Computed values

formula, space group, method, cohesive energy [eV/atom], measured
Ta, "Im3̄m, cubic", r2SCAN+rVV10, 8.30, cohesive energy = 185 kcal/mol (heat of atomization)